Computed values

| compound | case | functional | remark | result |
|---|---|---|---|---|
| reaction Zr(MeCp)2* + H* → Zr(MeCp)* + MeCpH* on Al-terminated D023-ZrAl3(110) | MeCpH: 1-methylcyclopentadiene | harmonic transition-state theory on r2SCAN+rVV10//rev-vdW-DF2 | the same calculation in rev-vdW-DF2 missed its lab check on barriers; the saddle is only one stage's, and another may be higher; DFT didn't follow the whole path; an earlier saddle may be higher | log10 of the forward rate constant in s⁻¹ at 200 °C, per site at unit coverages 4.4; log10 of the forward rate constant in s⁻¹ at 300 °C, per site at unit coverages 5.9; log10 of the forward rate constant in s⁻¹ at 400 °C, per site at unit coverages 6.9; log10 of the reverse rate constant in s⁻¹ at 300 °C, per site at unit coverages 7.3 |
| reaction Mo(CH2CHCH2)Cp(CO)2* + O* → Mo(cyclo[CCHCHCHCH])(CH2CHCH2)(CO)2* + OH* on Mo(111) | - | harmonic transition-state theory on rev-vdW-DF2 | this method missed its lab check on barriers | log10 of the forward rate constant in s⁻¹ at 200 °C, per site at unit coverages 6.4; log10 of the forward rate constant in s⁻¹ at 300 °C, per site at unit coverages 7.6; log10 of the forward rate constant in s⁻¹ at 400 °C, per site at unit coverages 8.4; log10 of the reverse rate constant in s⁻¹ at 300 °C, per site at unit coverages 11.3 |
| reaction Al(iPr-amd)I2* → AlI2* + iPr-amd* on Al/Cu-terminated η2-CuAl(001) (axes b < c < a) | iPr-amd: N,N'-diisopropylacetamidinate | harmonic transition-state theory on rev-vdW-DF2 | this method missed its lab check on barriers | log10(k_1/s⁻¹), forward step, T = 200 °C 8.2; log10(k_1/s⁻¹), forward step, T = 300 °C 9.0; log10(k_1/s⁻¹), forward step, T = 400 °C 9.5; log10 of the reverse rate constant in s⁻¹ at 300 °C, per site at unit coverages 6.9; log10 of the probability of reaction per surface impingement from the gas at 300 °C 0.0 |
| the reaction Ir(EtCp)(cod)* + O* → Ir(cod)* + cyclo[C(CH2CH3)(O)CHCHCHCH]* on Ir(100) | cod: 1,5-cyclooctadiene | harmonic transition-state theory on RPBE//rev-vdW-DF2 | the path may rise further; only an estimate, as no saddle converged | log10 of the forward rate constant in s⁻¹ at 200 °C, per site at unit coverages 5.9; log10 of the forward rate constant in s⁻¹ at 300 °C, per site at unit coverages 7.1; log10 of the forward rate constant in s⁻¹ at 400 °C, per site at unit coverages 7.9; log10 of the reverse rate constant in s⁻¹ at 300 °C, per site at unit coverages -15.0 |
| Rh(acac)3* → Rh(acac)2* + acac* on B-precovered Rh(111) (23.5 B/nm²) | 1.57 nm² cell, acac: acetylacetonate | harmonic transition-state theory on RPBE//rev-vdW-DF2 | the surface itself rearranges; the layer has a lower arrangement that the search missed; the search may have missed a lower arrangement of the layer; DFT didn't follow the whole path; may be too fast, as any rise to the separated fragments isn't counted; the reactant is unbound in this method, so this means little | log10(k_1/s⁻¹), forward step, T = 200 °C -3.1; log10(k_1/s⁻¹), forward step, T = 300 °C -0.3; log10(k_1/s⁻¹), forward step, T = 400 °C 1.7 |
| reaction Ru(chd)(CO)2* → Ru(chd)(CO)* + CO* on Al/Ru-terminated RuAl(110) | chd: 1,3-cyclohexadiene | harmonic transition-state theory on RPBE//rev-vdW-DF2 | no saddle was found on the path | log10(k_1/s⁻¹), forward step, T = 200 °C 11.6; log10(k_1/s⁻¹), forward step, T = 300 °C 12.0; log10(k_1/s⁻¹), forward step, T = 400 °C 12.3; log10 of the reverse rate constant in s⁻¹ at 300 °C, per site at unit coverages 7.9 |
| surface reaction Co(CH₃N(CH₃)CH₂CHN(CH₃)CH₃)Cl₂(ads) → CoCl₂(ads) + CH₃N(CH₃)CH₂CHN(CH₃)CH₃(ads) on CoSi₂(110), Co/Si-terminated | - | harmonic transition-state theory on RPBE//rev-vdW-DF2 | the barrier may be too low, as DFT didn't follow the whole path | log10(k_1/s⁻¹), forward step, T = 200 °C 11.0; log10(k_1/s⁻¹), forward step, T = 300 °C 11.4; log10(k_1/s⁻¹), forward step, T = 400 °C 11.7; log10 of the reverse rate constant in s⁻¹ at 300 °C, per site at unit coverages 2.9 |
| elementary step SiCl₂I* → SiCl₂* + I* on the Si-terminated (210) surface of HfSi (cell with b < c < a) | - | harmonic transition-state theory on RPBE//rev-vdW-DF2 | - | log10(k_1/s⁻¹), forward step, T = 200 °C 11.8; log10(k_1/s⁻¹), forward step, T = 300 °C 11.9; log10(k_1/s⁻¹), forward step, T = 400 °C 12.0; log10 of the reverse rate constant in s⁻¹ at 300 °C, per site at unit coverages 10.6 |
| surface reaction HCOOH_ads → HCO_ads + OH_ads on Ru(0001) with an O precoverage of 5.9 × 10¹⁴ atoms/cm² | surface cell area 1.02 nm² | harmonic transition-state theory on optB88-vdW//rev-vdW-DF2 | the same calculation in rev-vdW-DF2 missed its lab check on clean surfaces' barriers; the barrier may be too high, as the path starts above the reactants' lowest state | log10(k_1/s⁻¹), forward step, T = 200 °C 3.5; log10(k_1/s⁻¹), forward step, T = 300 °C 5.0; log10(k_1/s⁻¹), forward step, T = 400 °C 6.1; log10 of the reverse rate constant in s⁻¹ at 300 °C, per site at unit coverages 6.5 |
| surface Al(CH₃)₃ splitting into Al(CH₃)₂ and CH₃, all adsorbed, on Al/Ir-terminated IrAl(110) precovered with 2.9 CH₂CHCH₂ per nm² | surface cell area 1.02 nm² | harmonic transition-state theory on r2SCAN+rVV10//rev-vdW-DF2 | the same calculation in rev-vdW-DF2 missed its lab check on clean surfaces' barriers; a bond is so stretched that an adsorbate may be little more than its pieces; an adsorbed state may be short-lived; it may split as it lands; no saddle, as the path falls straight to the products | log10(k_1/s⁻¹), forward step, T = 200 °C 11.4; log10(k_1/s⁻¹), forward step, T = 300 °C 11.7; log10(k_1/s⁻¹), forward step, T = 400 °C 11.8 |
| loss of one H atom from adsorbed CH₃C(CH)CH₃ to the surface, forming CH₃C(C)CH₃* and H*, on Si-terminated Mo₅Si₃(110) | - | harmonic transition-state theory on rev-vdW-DF2 | this method missed its lab check on barriers | log10(k_1/s⁻¹), forward step, T = 200 °C 7.2; log10(k_1/s⁻¹), forward step, T = 300 °C 8.4; log10(k_1/s⁻¹), forward step, T = 400 °C 9.2; log10 of the reverse rate constant in s⁻¹ at 300 °C, per site at unit coverages 4.8 |
| surface step MoF₅* + SiH₃* → MoF₄* + SiH₃F* at MoSi₂(110) in its tetragonal phase with mixed Mo/Si termination | - | harmonic transition-state theory on optB88-vdW//rev-vdW-DF2 | the same calculation in rev-vdW-DF2 missed its lab check on barriers; a lower path, on which other bonds change too, may exist | log10 of the forward rate constant in s⁻¹ at 200 °C, per site at unit coverages 4.7; log10 of the forward rate constant in s⁻¹ at 300 °C, per site at unit coverages 6.1; log10 of the forward rate constant in s⁻¹ at 400 °C, per site at unit coverages 7.0; log10 of the reverse rate constant in s⁻¹ at 300 °C, per site at unit coverages -2.8 |
| reaction Ta(NH3)(Cp)* → Ta(Cp)* + NH3* on N-terminated ε-TaN(10-11) | - | harmonic transition-state theory on r2SCAN+rVV10//rev-vdW-DF2 | the same calculation in rev-vdW-DF2 missed its lab check on barriers; the barrier may be far too high, as the path may not begin at the reactant's lowest pose | log10(k_1/s⁻¹), forward step, T = 200 °C 4.6; log10(k_1/s⁻¹), forward step, T = 300 °C 6.4; log10(k_1/s⁻¹), forward step, T = 400 °C 7.7; log10 of the reverse rate constant in s⁻¹ at 300 °C, per site at unit coverages 0.5 |
| reaction NiCp(NO)* → Ni(Cp)* + NO* on Si-terminated NiSi2(111) precovered with 5.2 CH3 per nm² | surface cell area 1.15 nm² | harmonic transition-state theory on r2SCAN+rVV10//rev-vdW-DF2 | the same calculation in rev-vdW-DF2 missed its lab check on clean surfaces' barriers; may be too fast, as any rise to the separated fragments isn't counted | log10(k_1/s⁻¹), forward step, T = 200 °C 6.9; log10(k_1/s⁻¹), forward step, T = 300 °C 8.1; log10(k_1/s⁻¹), forward step, T = 400 °C 9.0; log₁₀ of the reaction probability per gas-surface collision at 300 °C, without blocking by the layer 0.0 |
| the reaction cyclo[CH2CH2CH2CHCH]* → cyclo[CH2CH2CHCHCH]* + H* on Si/Ti-terminated C54-TiSi2(131) (axes a < b < c) | - | harmonic transition-state theory on rev-vdW-DF2 | this method missed its lab check on barriers | log10(k_1/s⁻¹), forward step, T = 200 °C 8.6; log10(k_1/s⁻¹), forward step, T = 300 °C 9.4; log10(k_1/s⁻¹), forward step, T = 400 °C 10.0; log10 of the reverse rate constant in s⁻¹ at 300 °C, per site at unit coverages 10.5; log10 of the probability of reaction per surface impingement from the gas at 300 °C 0.0 |
| CH₃C(CH₃)N* dissociation to CH₃C(CH₂)N* and H* on NiSi(010) with mixed Ni/Si termination (indexed with b < a < c) | - | harmonic transition-state theory on RPBE//rev-vdW-DF2 | - | log10(k_1/s⁻¹), forward step, T = 200 °C 3.0; log10(k_1/s⁻¹), forward step, T = 300 °C 4.5; log10(k_1/s⁻¹), forward step, T = 400 °C 5.6; log10 of the reverse rate constant in s⁻¹ at 300 °C, per site at unit coverages 7.0 |
| reaction Ni(CH3CH(CH2)CH3)(tmeda)Cl* + H* → Ni(tmeda)Cl* + CH3CH(CH3)CH3* on Al-terminated NiAl(100) | tmeda: tetramethylethylenediamine | harmonic transition-state theory on RPBE//rev-vdW-DF2 | a lower path, on which other bonds change too, may exist; the barrier may be far too high, as the path may not begin at the reactant's lowest pose; only an estimate, as no saddle converged | log10 of the forward rate constant in s⁻¹ at 200 °C, per site at unit coverages -3.2; log10 of the forward rate constant in s⁻¹ at 300 °C, per site at unit coverages -0.2; log10 of the forward rate constant in s⁻¹ at 400 °C, per site at unit coverages 1.8; log10 of the reverse rate constant in s⁻¹ at 300 °C, per site at unit coverages -25.6 |
| Hf(NH)I₄* → HfI₄* + NH* on Hf/N-terminated HfN(100) | - | harmonic transition-state theory on r2SCAN+rVV10//rev-vdW-DF2 | the same calculation in rev-vdW-DF2 missed its lab check on barriers; the saddle has no imaginary mode on a rigid slab | log10(k_1/s⁻¹), forward step, T = 200 °C -9.7; log10(k_1/s⁻¹), forward step, T = 300 °C -5.9; log10(k_1/s⁻¹), forward step, T = 400 °C -3.2; log10 of the reverse rate constant in s⁻¹ at 300 °C, per site at unit coverages 0.7 |
| the reaction CH3CCH3* → CH3CCH2* + H* on Al-terminated Ni2Al3(10-11) | - | harmonic transition-state theory on optB88-vdW//rev-vdW-DF2 | the same calculation in rev-vdW-DF2 missed its lab check on barriers | log10(k_1/s⁻¹), forward step, T = 200 °C 3.2; log10(k_1/s⁻¹), forward step, T = 300 °C 5.0; log10(k_1/s⁻¹), forward step, T = 400 °C 6.2; log10 of the reverse rate constant in s⁻¹ at 300 °C, per site at unit coverages 4.1 |
| the reaction AlH(CH3)2* → Al(CH3)2* + H* on Al/Rh-terminated RhAl(110) precovered with 15.8 Rh per nm² | 1.01 nm² cell | harmonic transition-state theory on optB88-vdW//rev-vdW-DF2 | the same calculation in rev-vdW-DF2 missed its lab check on clean surfaces' barriers; a bond is so stretched that an adsorbate may be little more than its pieces; a pose with a barely broken bond is lower; an adsorbed state may be short-lived; it may split as it lands | log10(k_1/s⁻¹), forward step, T = 200 °C 11.6; log10(k_1/s⁻¹), forward step, T = 300 °C 11.9; log10(k_1/s⁻¹), forward step, T = 400 °C 12.1 |
| the reaction Ti(N(CH3)2)2Cl2* → Ti(CH3NCH2)(N(CH3)2)Cl2* + H* on Al-terminated γ-TiAl(110) precovered with 6.6 H per nm² | 1.37 nm² cell | harmonic transition-state theory on optB88-vdW//rev-vdW-DF2 | the same calculation in rev-vdW-DF2 missed its lab check on clean surfaces' barriers; the layer rearranges into a lower form than its reference; the layer has a lower arrangement that the search missed; counts from the reactant's rearranged layer; the top may be too high, as its layer is in a higher form than the reactant's; may be too fast, as any rise to the separated fragments isn't counted | log10(k_1/s⁻¹), forward step, T = 200 °C -2.8; log10(k_1/s⁻¹), forward step, T = 300 °C 0.1; log10(k_1/s⁻¹), forward step, T = 400 °C 2.2 |
| the reaction SiH3CH3* → CH3* + SiH3* on Co/Si-terminated CoSi(100) precovered with 3.4 CO per nm² | 1.17 nm² cell | harmonic transition-state theory on optB88-vdW//rev-vdW-DF2 | the same calculation in rev-vdW-DF2 missed its lab check on clean surfaces' barriers | log10(k_1/s⁻¹), forward step, T = 200 °C 1.6; log10(k_1/s⁻¹), forward step, T = 300 °C 3.6; log10(k_1/s⁻¹), forward step, T = 400 °C 5.0; log10 of the reverse rate constant in s⁻¹ at 300 °C, per site at unit coverages 3.2; log₁₀ of the reaction probability per gas-surface collision at 300 °C, without blocking by the layer -1.8 |